DFT results

[rev-vdW-DF2] substitutional N atom in the top layer of Ru(101̄0), N moves off-site on relaxation (remark: metastable, as the impurity lies lower away from the site): height of N above the clean surface's top atoms = 0.92 Å, displacement of N from the lattice site = 2.15 Å, distance from N to the nearest Ru = 1.81 Å, Bader charge of N = -0.70 e, largest displacement of a host atom = 0.17 Å
[rev-vdW-DF2] subsurface interstitial N under the Mo(110) surface, the most weakly bound atom of an adsorbed layer of 10.7 N atoms/nm² (6 per cell), with the others left on the surface, most stable site up to 2.15 Å deep: height of N above the clean surface's top atoms = -0.89 Å, distance from N to the nearest Mo = 1.97 Å, distance from N to the nearest other N of the layer = 2.84 Å, Bader charge of N = -1.44 e